Simulation summary

| crystal | space group | case | method | remark | result |
|---|---|---|---|---|---|
| fluorite CaF2 | - | Y atom occupying a Ca lattice site neighboring a Na atom occupying a Ca lattice site, charge 0, atom: F with 1 Y at 2.23 Å, 2 Ca at 2.36 to 2.37 Å and 1 Na at 2.52 Å, 2.2 Å from the defect | r2SCAN | - | ground-state partial charge on fluorine from Bader analysis -0.83 e; Bader charge difference Δq of F (defective minus pristine crystal) 0.02 e |
| fluorinated wurtzite ZnO(10-10) slab, 11.9 F per nm² | - | surface F atom (bonded to Si of the adsorbate; 0.1 Å above the adsorbate-free surface's top heavy atom) beside reacted SiH2Cl2 (split into ClFH2Si (with F from the slab, with no bond to the surface) and Cl (on Zn)), θ = 0.75 nm⁻² | r²SCAN on r²SCAN+rVV10 geometries | the surface is metastable, as it has a lower form; other products may be lower | initial-state Bader charge of F (no core hole) -0.86 e; F Bader charge (core-hole state, incl. hole charge) -0.06 e |
| rutile TiO2 | - | F atom occupying an O lattice site neighboring an Al atom occupying a Ti lattice site, charge 0, atom: F with 1 Al at 1.91 Å, 2 Ti at 2.16 to 2.18 Å and 1 O at 2.47 Å, part of the defect | r2SCAN | - | ground-state partial charge on fluorine from Bader analysis -0.84 e |
| bare GaAs(110) | - | F atom (bonded to As of the surface) of reacted F2 (split into F (on As) and F (on Ga)), coverage 0.74 per nm² | r²SCAN on r²SCAN+rVV10 geometries | other products may be lower | initial-state Bader charge of F (no core hole) -0.66 e; F Bader charge (core-hole state, incl. hole charge) 0.01 e; Bader electron gain ΔN of the adsorbate in response to core ionization (overestimates the transferred charge) 0.31 |
| monoclinic ZrO2 | P2_1/c | F interstitial neighboring a Nb atom occupying a Zr lattice site, charge 0, atom: F with 4 Zr at 2.15 to 2.74 Å and 7 O at 2.30 to 2.73 Å, part of the defect | r2SCAN | - | ground-state partial charge on fluorine from Bader analysis -0.80 e |